DFT results

rock salt SrS in Fm-3m, cubic, Sr vacancy (VSr) / r²SCAN+rVV10 with HSE06 band edges / emission width at 300 K (electron capture at charge -1): 0.40 eV
β-InSe, H interstitial defect (H_{i}) / r²SCAN+rVV10 with HSE06 band edges / emission width at 300 K (electron capture at charge 0): 0.30 eV
alpha-Ga2O3, substitutional Mg on the Ga site (MgGa) / r²SCAN with HSE06 band edges / emission width at 300 K (electron capture at charge 0): 0.68 eV
PdSe2 in P21/c, monoclinic, substitutional I on the Se site (ISe) / r²SCAN+rVV10 with HSE06 band edges / emission width at 300 K (electron capture at charge +1): 0.25 eV
CsLiHgTe2 in I-4m2, tetragonal, substitutional Fe on the Li site (FeLi) / r²SCAN+rVV10 with HSE06 band edges (remark: further charges may be stable) / emission width at 300 K (electron capture at charge +2): 0.25 eV
α-quartz GeO2 in P3121, trigonal, substitutional Cr on the Ge site (CrGe) / hybrid DFT (HSE06) / emission width at 300 K (electron capture at charge +1): 0.81 eV
Sr7Zr(BO3)6 in R-3, rhombohedral, substitutional Dy on the Sr site (DySr), Wyckoff position 3a (0, 0, 0) / r²SCAN with HSE06 band edges (remark: further charges may be stable) / emission width at 300 K (hole capture at charge 0): 0.77 eV
SnGe3O8 in Immm, Ge vacancy, site 2b at 0 0.5 0.5 / r²SCAN with HSE06 band edges (remark: further charges may be stable) / emission width at 300 K (electron capture at charge -1): 0.42 eV
BiTaO4 in Pnna, orthorhombic, Bi-on-Ta antisite defect (BiTa) / r²SCAN with HSE06 band edges (remark: further charges may be stable) / emission width at 300 K (electron capture at charge -1): 0.61 eV
Cu2CdSiSe3S in Cm, In on Cd's site / r²SCAN with HSE06 band edges / emission width at 300 K (hole capture at charge 0): 0.36 eV
HfZrO4 in P21, monoclinic, Hf vacancy (VHf) / r²SCAN with HSE06 band edges (remark: further charges may be stable) / emission width at 300 K (electron capture at charge -3): 0.77 eV
BaAl4O7 in Pmn21, orthorhombic, substitutional N on the O site (NO), Wyckoff position 4b at (0.22, 0.86, 0.33) / r²SCAN with HSE06 band edges / emission width at 300 K (electron capture at charge 0): 0.83 eV